Computed values

According to SevenNet-0 (machine-learned potential), Ta6Mo in C2/m (+2% uniaxial strain along [010]) has an E_strain of 1.700 meV atom⁻¹ and an axial stress under uniaxial loading (tensile positive) of 1.492 GPa.

According to PET-OMAD-S (machine-learned potential), NbVO5 in No. 8 (+1.5% biaxial strain in the (001) plane) has an E_strain of 5.577 meV atom⁻¹ and an average in-plane stress (σxx + σyy)/2 (tensile > 0) of 4.587 GPa.

According to PET-OMat-S+D3(BJ) (machine-learned potential), YGaAl2N4 in P3m1 (-1% uniaxial strain along [0001]) has an E_strain of 1.042 meV atom⁻¹ and an axial stress under uniaxial loading (tensile positive) of -2.403 GPa.

According to DFT-PBE, hexagonal GaN (+4.5% shear strain between [1-100] and [0001]) has an E_strain of 6.726 meV atom⁻¹ and a shear stress component of 4.014 GPa.

According to DFT (LDA), hexagonal La2O3 in No. 164 (-1.5% uniaxial strain along [1-100]) has an E_strain of 1.237 meV atom⁻¹ and an axial stress under uniaxial loading (tensile positive) of -1.676 GPa.

At the SevenNet-l3i5 (machine-learned potential) level, PbSi5Ge6 in No. 156 (+1% uniaxial strain along [0001]) shows an E_strain of 0.520 meV atom⁻¹ and an axial stress under uniaxial loading (tensile positive) of 0.719 GPa.

According to DFT-PBEsol, ScBi2AlO6 in No. 146 (+2% biaxial strain in the (0001) plane) has an E_strain of 9.620 meV atom⁻¹ and an average in-plane stress (σxx + σyy)/2 (tensile > 0) of 6.402 GPa.

According to SevenNet-l3i5 (machine-learned potential), ordered Sn0.25Si0.25Ge0.5 in No. 160 (+3% biaxial strain in the (0001) plane) has an E_strain of 14.60 meV atom⁻¹ and an average in-plane stress (σxx + σyy)/2 (tensile > 0) of 2.955 GPa.

According to DFT-PBEsol, InGaN2 in P3m1 (-2% biaxial strain in the (0001) plane) has an E_strain of 10.61 meV atom⁻¹ and an average in-plane stress (σxx + σyy)/2 (tensile > 0) of -6.445 GPa.

According to SevenNet-l3i5 (machine-learned potential), a sheet of GeS2 (-0.8% biaxial strain in its plane) has an E_strain of 0.947 meV atom⁻¹ and a mean in-plane 2D stress (positive = tensile) of -0.472 N/m.

According to DFT-PBEsol, ScIn3Al2N6 in No. 8 (+3.6% shear strain between [100] and [010]) has an E_strain of 3.171 meV atom⁻¹ and a shear stress component of 2.097 GPa.

According to DFT-PBE, SnGe2Si3N8 in Pm (-1% uniaxial strain along [001]) has an E_strain of 0.829 meV atom⁻¹ and an axial stress under uniaxial loading (tensile positive) of -2.188 GPa.

At the DFT-PBE level, natrite (Na2CO3) (+3% biaxial strain in the (010) plane) shows an E_strain of 3.988 meV atom⁻¹ and an average in-plane stress (σxx + σyy)/2 (tensile > 0) of 1.909 GPa.

According to EAM (force field), Fe3Pt4Ni5 in No. 47 (+2.4% uniaxial strain along [001]) has an E_strain of 1.827 meV atom⁻¹ and an axial stress under uniaxial loading (tensile positive) of 2.143 GPa.

At the MACE-MPA-0 (machine-learned potential) level, cuprite (Cu2O) (+2% uniaxial strain along [110], other dimensions held) shows an E_strain of 2.002 meV atom⁻¹ and an axial stress under uniaxial loading (tensile positive) of 2.389 GPa.

According to PET-OMat-S (machine-learned potential), CoB in No. 62 (-1.2% uniaxial strain along [010]) has an E_strain of 1.283 meV atom⁻¹ and an axial stress under uniaxial loading (tensile positive) of -4.317 GPa.